Calculated properties

According to HSE06+D3(BJ), an isolated sheet of HfZrS₂Se₂ (Pm, no. 6) (1-layer) (remark: doubtful) has an electron affinity of 4.88 eV. At the HSE06 level, the point defect V_Au (q = 0) (next to 6 Au, 4 Fr and 4 Rb) in FrRb₂Au₃ (P4/mmm, no. 123) (simulation box of 24 atoms) shows a calculated largest eigenvalue gap in the neighborhood of the Fermi level of 0.898 eV and a calculated highest occupied to lowest unoccupied eigenvalue gap of 0.000 eV.